At the DFT-PBEsol level, lonsdaleite germanium (+0.8% uniaxial strain along [11-20]) shows a strain energy Es of 0.528 meV/atom and a uniaxial stress (tension positive) of 0.951 GPa.
According to DFT-PBE, cubic aluminum nitride in F-43m, No. 216 (-0.8% biaxial strain in the (001) plane) has a strain energy Es of 1.192 meV/atom and an average in-plane normal stress (+ tensile, − compressive) of -2.266 GPa.
According to MACE-MPA-0+D3(BJ) (machine-learned potential), monoclinic GeSiO4 in P2_1, No. 4 (+1.5% uniaxial strain along [100], other dimensions held) has a strain energy Es of 0.552 meV/atom and a uniaxial stress (tension positive) of 0.766 GPa.
At the DFT-PBE level, tetragonal Ga4NP3 in P-4m2, No. 115 (+6.75% shear strain between [100] and [001]) shows a strain energy Es of 18.11 meV/atom and a shearing stress (τ) of 4.688 GPa.